{"formula": "Cu on Si's site near the interface of SiO2 on Si(001)", "case": "3.6 Å into the Si from interface 1", "xc": "r²SCAN", "remark": "one site in one model; one charge is only metastable", "transition level above valence band of Si (+1/0) [eV]": -0.16, "transition level above valence band of Si (-1/-2) [eV]": 0.97}
{"formula": "O_i near the interfaces of the HfO2/SiO2/Si(001) stack", "case": "0.8 Å into the Si from interface 1, the upper (001) face of Si against SiO2, bonded to 2 Si at charge 0, bonded to 2 Si at charge -2", "xc": "HISS", "remark": "one site in one model; one charge is only metastable; the defect moves or rebonds away from this site; not converged with the cell's size; its depth differs with its charge; the same calculation in HSE06 missed its lab check", "transition level above valence band of Si (0/-1) [eV]": 6.01, "transition level above valence band of Si (-1/-2) [eV]": -3.52}
{"formula": "Si vacancy defect near the (001) Si/Si3N4 interface", "case": "3.8 Å into the Si from interface 1, at a site bonded to 4 Si", "xc": "r²SCAN", "remark": "one site in one model; the defect moves or rebonds away from this site; includes a wider rearrangement of the stack; its rebonding leaves an atom further out short of a bond; not converged with the cell's size; the same calculation in HSE06 missed its lab check", "transition level above valence band of Si (-1/-2) [eV]": 0.73}